{"formula": "BPSG (Si28B6P4O75 model, Si:B:P = 14:3:2)", "case": "reaction P=O + H2 → P(H)-OH of one molecule with one P=O bond, at one 1.46 Å bond picked for a low transition state, with the attacked P bonded to O at 1.46, O at 1.56, O at 1.57 and O at 1.58 Å, and the double bond's O to 1 P", "xc": "PBE0-D3(BJ) on r²SCAN+rVV10 geometries", "remark": "the glass is a bond-switching model", "theoretical Γ-point band gap of the cell before the molecule is introduced [eV]": 7.63, "theoretical Γ-point band gap of the supercell in the pre-reaction complex [eV]": 7.76, "theoretical HOMO–LUMO gap of the product cell at Γ [eV]": 7.38}
{"formula": "non-crystalline HfAl2O5", "case": "reaction Al-O + HCl → Al-Cl + H-O of one molecule with one Al-O bond, for one representative 1.85 Å Al–O bond, attacked Al coordinated by 4 O, leaving O by 3 Al, at 119° and 121° to the breaking bond", "xc": "PBE0-D3(BJ) on r²SCAN+rVV10 geometries", "remark": "a learned potential made the glass; the molecule falls apart with no barrier", "theoretical HOMO–LUMO gap of the product cell at Γ [eV]": 6.35}
{"formula": "non-crystalline Y2O3", "case": "reaction Y-O + HBr → Y-Br + H-O of one molecule with one Y-O bond, for a single typical 2.45 Å bond, target Y 7-fold coordinated by O, leaving O 4-fold by Y at 88°, 91° and 141° to the bond", "xc": "PBE0-D3(BJ) on r²SCAN+rVV10 geometries", "remark": "a learned potential made the glass", "theoretical Γ-point band gap of the cell before the molecule is introduced [eV]": 5.98}
{"formula": "H-containing amorphous SiBCN (8 at.% H, simulated as Si28B24N54C8H10)", "case": "reaction B-N + CH3OH → B-OCH3 + H-N of one molecule with one B-N bond, attack at B 3-fold coordinated by N, leaving N 3-fold coordinated by B at 96° and 118° to the reacting bond, one 1.47 Å bond chosen for low product energy", "xc": "PBE0-D3(BJ) on r²SCAN+rVV10 geometries", "remark": "the glass is a bond-switching model; this glass's gap and easiest reactions may be those of defects; the molecule splits at another bond first; the attacked bond doesn't fully break", "theoretical HOMO–LUMO gap of the product cell at Γ [eV]": 4.08}
{"formula": "H-free a-SiO_xC_y with 9 at.% C (cell composition Si42C10O64)", "case": "reaction Si-C + CH3OH → Si-OCH3 + H-C of one molecule with one Si-C bond, at a single Si–C bond (length 1.97 Å) picked for a low-lying product, the Si attacked having 3 O and 1 C bonded and the C leaving having 4 Si, angled 100°, 110° and 111° to the bond", "xc": "PBE0-D3(BJ) on r²SCAN+rVV10 geometries", "remark": "the glass is a bond-switching model; the highest of 3 saddles; the H passes by way of another atom; a higher saddle may lie on the way", "theoretical E_LUMO − E_HOMO at Γ for the TS cell [eV]": 6.64}
{"formula": "non-crystalline Zn2SiO4", "case": "reaction Si-O + CH3OH → Si-OCH3 + H-O of one molecule with one Si-O bond, at a 1.66 Å scissile bond chosen as representative, where the attacked silicon has 4 O ligands and the leaving oxygen binds 2 Si and 1 Zn at 120° and 121° to the bond", "xc": "PBE0-D3(BJ) on r²SCAN+rVV10 geometries", "remark": "a learned potential made the glass; a higher saddle may lie on the way", "theoretical E_LUMO − E_HOMO at Γ for the TS cell [eV]": 4.86}
{"formula": "hydrogenated a-Si containing 10 atomic percent hydrogen (represented by H12Si108)", "case": "reaction Si-Si + CH3OH → Si-OCH3 + H-Si of one molecule with one Si-Si bond, at one 2.43 Å bond picked for a low product, with the attacked Si bonded to 4 Si, and the leaving Si to 4 Si at angles of 62°, 91° and 119° to the bond", "xc": "PBE0-D3(BJ) on r²SCAN+rVV10 geometries", "remark": "a learned potential made the glass", "theoretical Γ-point band gap of the cell before the molecule is introduced [eV]": 2.23, "theoretical Γ-point band gap of the supercell in the pre-reaction complex [eV]": 2.12, "theoretical HOMO–LUMO gap of the product cell at Γ [eV]": 2.26}
{"formula": "amorphous Zr2Al2O7", "case": "reaction Al-O + H2 → Al-H + H-O of one molecule with one Al-O bond, at one 1.86 Å bond picked for a low transition state, with the attacked Al bonded to 5 O, and the leaving O to 2 Al and 2 Zr at angles of 90°, 132° and 140° to the bond", "xc": "PBE0-D3(BJ) on r²SCAN+rVV10 geometries", "remark": "a learned potential made the glass", "theoretical Γ-point band gap of the cell before the molecule is introduced [eV]": 6.10, "theoretical Γ-point band gap of the supercell in the pre-reaction complex [eV]": 6.14, "theoretical E_LUMO − E_HOMO at Γ for the TS cell [eV]": 6.17, "theoretical HOMO–LUMO gap of the product cell at Γ [eV]": 5.72}
{"formula": "amorphous SiO2 of low density", "case": "reaction Si-O + H2 → Si-H + H-O of one molecule with one Si-O bond, at one 1.61 Å bond picked as typical, with the attacked Si bonded to 4 O, and the leaving O to 2 Si at an angle of 125° to the bond", "xc": "r²SCAN+rVV10", "remark": "the glass is a bond-switching model; leaves out any barrier to the bond's final parting", "theoretical E_LUMO − E_HOMO at Γ for the TS cell [eV]": 5.42}
{"formula": "amorphous La2Hf2O7", "case": "reaction La-O + HCl → La-Cl + H-O of one molecule with one La-O bond, at one 2.41 Å bond picked for a low transition state and for a low product, with the attacked La bonded to 6 O, and the leaving O to 1 Hf and 2 La at angles of 86° and 117° to the bond", "xc": "r²SCAN+rVV10", "remark": "a learned potential made the glass; the molecule falls apart with no barrier; the attacked bond doesn't fully break", "theoretical HOMO–LUMO gap of the product cell at Γ [eV]": 4.33}
{"formula": "non-crystalline GeS2", "case": "reaction Ge-S + HBr → Ge-Br + H-S of one molecule with one Ge-S bond, one site chosen for a low-lying TS, d(Ge–S) = 2.35 Å, ∠Ge–S–Ge = 83°, 2 S on the attacked Ge, 2 Ge on the leaving S", "xc": "PBE0-D3(BJ) on r²SCAN+rVV10 geometries", "remark": "a learned potential made the glass", "theoretical Γ-point band gap of the cell before the molecule is introduced [eV]": 3.29, "theoretical Γ-point band gap of the supercell in the pre-reaction complex [eV]": 3.24, "theoretical E_LUMO − E_HOMO at Γ for the TS cell [eV]": 3.21, "theoretical HOMO–LUMO gap of the product cell at Γ [eV]": 3.35}
{"formula": "amorphous CaMgSi2O6", "case": "reaction Si-O + NH3 → Si-NH2 + H-O of one molecule with one Si-O bond, at one 1.65 Å bond picked for a low product, with the attacked Si bonded to 4 O, and the leaving O to 1 Si and 2 Mg at angles of 113° and 125° to the bond", "xc": "PBE0-D3(BJ) on r²SCAN+rVV10 geometries", "remark": "a learned potential made the glass", "theoretical Γ-point band gap of the cell before the molecule is introduced [eV]": 6.39, "theoretical Γ-point band gap of the supercell in the pre-reaction complex [eV]": 6.33, "theoretical E_LUMO − E_HOMO at Γ for the TS cell [eV]": 5.47, "theoretical HOMO–LUMO gap of the product cell at Γ [eV]": 6.59}
{"formula": "amorphous InGaZnO4", "case": "reaction Ga-O + HCl → Ga-Cl + H-O of one molecule with one Ga-O bond, at one 1.92 Å bond picked as typical, with the attacked Ga bonded to 5 O, and the leaving O to 1 Ga, 2 Zn and 1 In at angles of 102°, 105° and 109° to the bond", "xc": "PBE0-D3(BJ) on r²SCAN+rVV10 geometries", "remark": "a learned potential made the glass", "theoretical Γ-point band gap of the cell before the molecule is introduced [eV]": 3.24}
{"formula": "non-crystalline As2Se3", "case": "reaction As-Se + HCl → As-Cl + H-Se of one molecule with one As-Se bond, one site chosen for a low-lying TS, d(As–Se) = 2.42 Å, ∠As–Se–As = 105°, 3 Se on the attacked As, 2 As on the leaving Se", "xc": "PBE0-D3(BJ) on r²SCAN+rVV10 geometries", "remark": "a learned potential made the glass; the attacked bond doesn't fully break", "theoretical E_LUMO − E_HOMO at Γ for the TS cell [eV]": 2.38, "theoretical HOMO–LUMO gap of the product cell at Γ [eV]": 2.40}
{"formula": "non-crystalline WO3", "case": "reaction W-O + HBr → W-Br + H-O of one molecule with one W-O bond, chosen W–O bond of 1.69 Å (attacked W: 5 O neighbours, leaving O: 1 W neighbours)", "xc": "PBE0-D3(BJ) on r²SCAN+rVV10 geometries", "remark": "a learned potential made the glass; its cells are open ones, with large voids", "theoretical Γ-point band gap of the cell before the molecule is introduced [eV]": 4.51, "theoretical Γ-point band gap of the supercell in the pre-reaction complex [eV]": 3.34}
{"formula": "non-crystalline MgAl2O4", "case": "reaction Mg-O + HF → Mg-F + H-O of one molecule with one Mg-O bond, at one typical 2.09 Å bond of the attacked MgO4 unit, leaving-group O attached to 2 Al and 2 Mg, its other bonds at 84°, 102° and 129° to this one", "xc": "PBE0-D3(BJ) on r²SCAN+rVV10 geometries", "remark": "a learned potential made the glass; the molecule falls apart with no barrier", "theoretical HOMO–LUMO gap of the product cell at Γ [eV]": 6.12}
{"formula": "non-crystalline GeO2", "case": "reaction Ge-O + CH3OH → Ge-OCH3 + H-O of one molecule with one Ge-O bond, scissile bond of 1.77 Å chosen to give a low-energy product, attacked Ge center 4-fold coordinated by O, departing O 2-fold by Ge with a bond angle of 111°", "xc": "r²SCAN+rVV10", "remark": "a learned potential made the glass; the attacked bond doesn't fully break", "theoretical E_LUMO − E_HOMO at Γ for the TS cell [eV]": 3.73, "theoretical HOMO–LUMO gap of the product cell at Γ [eV]": 3.10}
{"formula": "C96H54 model of a-C:H at 36 at% H", "case": "reaction C=C + HCl → C(Cl)-CH of one molecule with one C=C bond, 1.36 Å C=C, a typical choice, attacked end bonded to 3 C, other end bonded to 3 C lying at 117° and 117° to the bond", "xc": "PBE0-D3(BJ) on r²SCAN+rVV10 geometries", "remark": "the glass is a bond-switching model", "theoretical Γ-point band gap of the cell before the molecule is introduced [eV]": 3.52, "theoretical HOMO–LUMO gap of the product cell at Γ [eV]": 3.59}
{"formula": "non-crystalline La2Si2O7", "case": "reaction Si-O + H2 → Si-H + H-O of one molecule with one Si-O bond, at one 1.59 Å bond of the attacked SiO4 unit, selected for low transition-state energy, the leaving O bound to 1 Si and 2 La at 94° and 114° from the bond", "xc": "r²SCAN+rVV10", "remark": "a learned potential made the glass", "theoretical Γ-point band gap of the cell before the molecule is introduced [eV]": 4.51, "theoretical Γ-point band gap of the supercell in the pre-reaction complex [eV]": 4.54}
{"formula": "amorphous ZnSnO3", "case": "reaction Sn-O + H2 → Sn-H + H-O of one molecule with one Sn-O bond, at one 2.09 Å bond picked as typical, with the attacked Sn bonded to 6 O, and the leaving O to 2 Sn and 1 Zn at angles of 98° and 108° to the bond", "xc": "PBE0-D3(BJ) on r²SCAN+rVV10 geometries", "remark": "a learned potential made the glass; reducing the cations instead may be far more favourable", "theoretical E_LUMO − E_HOMO at Γ for the TS cell [eV]": 3.03, "theoretical HOMO–LUMO gap of the product cell at Γ [eV]": 3.18}
{"formula": "non-crystalline Al2SiO5", "case": "reaction Al-O + HCl → Al-Cl + H-O of one molecule with one Al-O bond, attack at the Al of one AlO4 unit, on a typical 1.81 Å bond whose leaving O is linked to 1 Si and 2 Al at 112° and 122° to it", "xc": "PBE0-D3(BJ) on r²SCAN+rVV10 geometries", "remark": "a learned potential made the glass", "theoretical Γ-point band gap of the cell before the molecule is introduced [eV]": 6.47, "theoretical Γ-point band gap of the supercell in the pre-reaction complex [eV]": 6.58, "theoretical E_LUMO − E_HOMO at Γ for the TS cell [eV]": 6.61, "theoretical HOMO–LUMO gap of the product cell at Γ [eV]": 6.53}
{"formula": "non-crystalline Hf2Si2O5N2", "case": "reaction Si-O + HCl → Si-Cl + H-O of one molecule with one Si-O bond, at a 1.62 Å scissile bond chosen as representative, where the attacked silicon has 4 O ligands and the leaving oxygen binds 1 Si and 2 Hf at 125° and 126° to the bond", "xc": "PBE0-D3(BJ) on r²SCAN+rVV10 geometries", "remark": "a learned potential made the glass; the molecule falls apart with no barrier; the attacked bond doesn't fully break", "theoretical HOMO–LUMO gap of the product cell at Γ [eV]": 5.42}
{"formula": "amorphous SiOₓ with x = 1.75 (modelled as Si40O70)", "case": "reaction Si-O + H2 → Si-H + H-O of one molecule with one Si-O bond, at one 1.61 Å bond picked as typical, with the attacked Si bonded to 4 O, and the leaving O to 2 Si at an angle of 123° to the bond", "xc": "PBE0-D3(BJ) on r²SCAN+rVV10 geometries", "remark": "the glass is a bond-switching model; the highest of 2 saddles", "theoretical E_LUMO − E_HOMO at Γ for the TS cell [eV]": 6.35}
{"formula": "non-crystalline SiOₓ of composition x = 1.5 (Si44O66 cell)", "case": "reaction Si-O + H2 → Si-H + H-O of one molecule with one Si-O bond, one bond picked for low TS energy, r = 1.66 Å, attacked Si coordination: 3 O + 1 Si, leaving O coordination: 2 Si, angle at leaving atom: 121°", "xc": "PBE0-D3(BJ) on r²SCAN+rVV10 geometries", "remark": "the glass is a bond-switching model", "theoretical Γ-point band gap of the cell before the molecule is introduced [eV]": 4.65, "theoretical Γ-point band gap of the supercell in the pre-reaction complex [eV]": 4.65, "theoretical E_LUMO − E_HOMO at Γ for the TS cell [eV]": 4.34, "theoretical HOMO–LUMO gap of the product cell at Γ [eV]": 4.23}
{"formula": "non-crystalline Nb2O5", "case": "reaction Nb-O + H2 → Nb-H + H-O of one molecule with one Nb-O bond, one bond chosen for a low-lying TS, d(Nb–O) = 3.99 Å, ∠Nb–O–Nb = 55° and 167° from this bond, 6 O on the attacked Nb, 2 Nb on the leaving O", "xc": "r²SCAN+rVV10", "remark": "a learned potential made the glass; reducing the cations instead may be far more favourable; the attacked bond doesn't fully break", "theoretical E_LUMO − E_HOMO at Γ for the TS cell [eV]": 3.06, "theoretical HOMO–LUMO gap of the product cell at Γ [eV]": 2.54}
{"formula": "amorphous GeSe", "case": "reaction Ge-Se + HF → Ge-F + H-Se of one molecule with one Ge-Se bond, at one 2.4 Å bond picked as typical, with the attacked Ge bonded to 2 Se and 2 Ge, and the leaving Se to 2 Ge at an angle of 96° to the bond", "xc": "PBE0-D3(BJ) on r²SCAN+rVV10 geometries", "remark": "a learned potential made the glass; the attacked bond doesn't fully break", "theoretical E_LUMO − E_HOMO at Γ for the TS cell [eV]": 1.88, "theoretical HOMO–LUMO gap of the product cell at Γ [eV]": 1.95}